Simulation summary

Crystal, Symmetry, Case, Functional, Remark, Result
(001)-oriented intermetallic Pd8AuIn2 surface, "Immm, no. 71", film 6.0 angstroms in thickness, HISS, -, work function Φ 4.62 eV
intermetallic MnGaSn, -, "(001) slab, approximately 12 Å thick, with In on the outermost Sn sites", DFT (LDA), -, density of electronic states g(E) within roughly 0.2 eV on either side of the Fermi level 0.860 states/eV per atom; spin polarization around the Fermi energy -20.19 %; largest single-site spin moment (m_max) 2.141 Bohr magnetons
intermetallic Fe4Pd4Ni5, "I4/m, no. 87", -, DFT-r2SCAN, -, density of electronic states g(E) within roughly 0.4 eV on either side of the Fermi level 0.656 states/eV per atom; spin polarization around the Fermi energy -61.40 %; largest single-site spin moment (m_max) 3.224 Bohr magnetons
(101)-oriented intermetallic W2Co surface, "I4/mcm, no. 140", film 9.2 angstroms in thickness, SCAN+rVV10, -, work function Φ 4.82 eV
intermetallic V2Ru3, "I4/mmm, no. 139", "neutral Vac(Ru) defect (4-fold site), calculated in a cell of 25 atoms", DFT-HSE06, -, density of electronic states g(E) within roughly 0.4 eV on either side of the Fermi level 0.515 states/eV per atom
(100)-oriented CdMgSSe surface, "Pmn2_1, no. 31", film 10.4 angstroms in thickness, r2SCAN+rVV10, -, valence band maximum below the vacuum level 6.29 eV
AgSb2F12, P-1, -, HSEsol+SOC, -, computed energy band gap 0.00 eV
scandium sulfide Sc3S2, "R-3m, no. 166", "(11-20) surface, film 5.3 angstroms in thickness", DFT-HSE06, -, computed energy band gap 0.00 eV
Zr8N3O2, C2/m, -, r2SCAN+D3(BJ)-ATM, -, computed energy band gap 0.00 eV
intermetallic NbRuNiAl, "I-4m2, no. 119", "Co(Ru) defect, 1 out of 8", DFT (LDA), doubtful: it includes the strain energy of another functional's geometry, substitution energy 0.24 eV
NaCl-type NpS, -, "neutral S(i) defect, supercell of 32 atoms, under sulfur-rich conditions", MACE-MPA-0 (machine-learned potential), -, defect formation enthalpy ΔH_f 1.79 eV
rhodium platinum telluride Rh3PtTe8, "C2/m, no. 12", "neutral V(Rh) defect (site 1 of 2), calculated in a cell of 36 atoms", DFT-r2SCAN, -, mean radial displacement of the defect's first coordination shell (positive outward) -0.050 Å; largest displacement of a host atom 0.358 Å
TaPO5, P4/nmm, -, optB88-vdW, -, ΔE_f -2.80 eV/atom
(010)-oriented Sr6S5Se surface, "C2/m, no. 12", film 12.7 angstroms in thickness, DFT-HSE06, -, mean nearest-neighbour distance 2.931 Å; separation of the film's two opposite outermost atomic planes 10.64 Å; shortest interatomic distance 2.885 Å
intermetallic Ru3PtAl4, "R-3m, no. 166", -, DFT-HSE06, -, density of electronic states g(E) within roughly 0.2 eV on either side of the Fermi level 0.195 states/eV per atom
cesium gold hydride CsAuH3, "I4/mmm, no. 139", "(100) surface, film 9.3 angstroms in thickness", DFT-r2SCAN, -, surface energy γ 0.17 J/m2
Ge6SSe4Te, P1, "Bi substituting for Te, 1 in 4", DFT-HSE06, doubtful: it relaxed to a cell whose proportions differ from the given one's by over 8%, computed widest band gap in the vicinity of the Fermi level 0.252 eV; computed HOMO-LUMO energy gap ΔE_HL 0.000 eV
gallium aluminum arsenide Ga2AlAs3, "I-4m2, no. 119", "Ge(Ga) defect, -1.2% (001) epitaxial strain, dopant fraction 1/10", SevenNet-0 (machine-learned potential), -, substitution energy 0.77 eV
hafnium ruthenium silicide Hf2RuSi2, "C2/m, no. 12", "(010) surface, film 6.0 angstroms in thickness", DFT-HSE06, -, computed energy band gap 0.00 eV
(110)-oriented intermetallic PdAgZnIn surface, "F-43m, no. 216", film 6.8 angstroms in thickness, DFT-r2SCAN, -, surface energy γ 0.86 J/m2
LaCu2Zn4, I4/mmm, "Ca substituting for La, 1 in 4", DFT-HSE06, -, density of electronic states g(E) within roughly 0.4 eV on either side of the Fermi level 0.262 states/eV per atom
(11-20)-oriented SnV4C2Se surface, "P-6m2, no. 187", film 6.2 angstroms in thickness, DFT-r2SCAN, -, mean nearest-neighbour distance 2.146 Å; separation of the film's two opposite outermost atomic planes 5.981 Å; shortest interatomic distance 1.942 Å
(100)-oriented intermetallic Zr2InAl surface, "I-4m2, no. 119", film 8.3 angstroms in thickness, HSE12s, -, work function Φ 3.78 eV
(110)-oriented intermetallic LaYAgAl surface, "F-43m, no. 216", film 5.2 angstroms in thickness, MS-PBEl, doubtful: it includes the strain energy of another functional's geometry, surface energy γ 0.89 J/m2
(010)-oriented RuBa2O2Se2 surface, "C2/m, no. 12", film 4.0 angstroms in thickness, DFT-PBEsol, -, E_vac − E_CBM 3.15 eV
intermetallic LaYOs4, "F-43m, no. 216", "neutral V(Y) defect, calculated in a cell of 48 atoms", r2SCAN+SOC, -, density of electronic states g(E) within roughly 0.4 eV on either side of the Fermi level 1.015 states/eV per atom
(110)-oriented intermetallic V2Rh3 surface, "Immm, no. 71", film 6.5 angstroms in thickness, DFT-HSE06, doubtful: it includes the strain energy of another functional's geometry, surface energy γ 2.24 J/m2
In7GaSe8, -, "neutral In vacancy (site 3 of 3) in a sheet, 32-atom cell", sX-LDA, -, computed widest band gap in the vicinity of the Fermi level 1.080 eV; computed HOMO-LUMO energy gap ΔE_HL 0.000 eV
Ga2In2SSe3, "Pm, no. 6", "2D sheet, 1L", DFT (LDA), -, computed energy band gap 1.51 eV
titanium selenide Ti5Se4, "I4/m, no. 87", "(001) surface, film 5.1 angstroms in thickness", DFT-HSE06, -, computed energy band gap 0.00 eV
La5PAs4, Immm, "(010) surface, 12.2 Å film", DFT-r2SCAN, -, surface energy γ 0.64 J/m2
intermetallic ScZr9Al2, "P4/mmm, no. 123", -, DFT-r2SCAN, -, density of electronic states g(E) within roughly 0.4 eV on either side of the Fermi level 1.031 states/eV per atom